Crystal	Space group	System	Functional	Calculated VBM–CBM gap [eV]
Na3WO4Cl	No. 129	structure relaxed at the r²SCAN level	QSGW with the vertex	8.61